Relaxed structures from a DFT study of the reaction Si3H8* + F* → SiH3SiH2SiH2* + HF* on Si-terminated tetragonal MoSi2(112) precovered with 14.5 F per nm²

They can include metastable forms and reference structures, such as a clean host or a free molecule. Learned potentials proposed many of the starting structures, and made any amorphous part.

A slab (F18Mo24Si60), relaxed in rev-vdW-DF2 with the first 48 atoms held:
102
Lattice="12.8556 0 0 -3.222 9.6417 0 0 0 27.5" pbc="T T F"
Si 3.178 3.18 6
Si 9.606 3.18 6
Si -0.039 6.394 6
Si 6.389 6.394 6
Si 3.172 9.608 6
Si 9.6 9.608 6
Si 5.609 2.397 6.673
Si 12.036 2.397 6.673
Si 2.392 5.611 6.673
Si 8.82 5.611 6.673
Si -0.825 8.825 6.673
Si 5.603 8.825 6.673
Mo 1.581 1.583 7.321
Mo 8.009 1.583 7.321
Mo 4.793 4.797 7.321
Mo 11.22 4.797 7.321
Mo 1.576 8.011 7.321
Mo 8.004 8.011 7.321
Si 3.982 0.769 7.968
Si 10.41 0.769 7.968
Si 0.765 3.983 7.968
Si 7.193 3.983 7.968
Si 3.977 7.197 7.968
Si 10.404 7.197 7.968
Si 3.196 3.199 8.641
Si 9.624 3.199 8.641
Si -0.02 6.413 8.641
Si 6.407 6.413 8.641
Si 3.191 9.627 8.641
Si 9.619 9.627 8.641
Mo 5.597 2.385 9.289
Mo 12.024 2.385 9.289
Mo 2.38 5.599 9.289
Mo 8.808 5.599 9.289
Mo -0.836 8.813 9.289
Mo 5.591 8.813 9.289
Si 1.57 1.571 9.937
Si 7.997 1.571 9.937
Si 4.781 4.785 9.937
Si 11.209 4.785 9.937
Si 1.564 7.999 9.937
Si 7.992 7.999 9.937
Si 4 0.787 10.609
Si 10.428 0.787 10.609
Si 0.784 4.001 10.609
Si 7.212 4.001 10.609
Si 3.995 7.215 10.609
Si 10.423 7.215 10.609
Mo 3.175 3.178 11.228
Mo 9.61 3.179 11.219
Mo -0.014 6.41 11.205
Mo 3.187 9.609 11.207
Mo 9.599 9.626 11.235
Mo 6.392 6.403 11.307
Si 5.59 2.311 11.918
Si 2.311 5.621 11.866
Si 5.56 8.795 11.919
Si -0.869 8.785 11.956
Si 11.968 2.348 12.05
Si 8.81 5.546 12.14
Si 8.04 1.607 12.37
Si 1.619 8.037 12.425
Si 1.606 1.639 12.529
Si -1.594 4.89 12.475
Si 8.072 8.08 12.471
Si 4.768 4.699 12.551
Mo 4.021 0.752 13.166
Mo 0.793 4.067 13.168
Mo -2.346 7.246 13.192
Mo 4.001 7.231 13.193
Mo 7.129 3.917 13.258
Mo 10.315 0.763 13.385
Si 6.221 6.186 13.849
Si 2.839 5.24 14.217
Si 2.811 2.766 14.334
Si -0.4 5.996 14.392
Si 2.616 9.093 14.374
Si 5.288 2.638 14.47
Si 8.464 2.153 14.636
Si -0.407 8.72 14.622
Si 5.498 8.785 14.579
F 10.475 3.923 14.743
F -0.096 3.119 14.946
Si 11.21 2.475 14.965
F 7.093 7.034 15.004
F 9.503 7.979 14.967
F 0.695 7.284 15.073
Si 8.609 9.416 15.189
F 0.326 0.662 15.351
F 7.456 1.101 15.45
Si 7.801 4.561 15.593
F 2.405 2.563 15.885
F -0.819 5.585 15.897
F 8.984 5.551 15.988
F 2.481 8.915 15.971
F 5.286 2.534 16.081
F -0.861 8.907 16.141
F 5.416 8.6 16.168
F 8.552 3.077 16.264
F 11.114 2.258 16.546
F 6.706 4.785 16.727
F 8.106 9.109 16.662
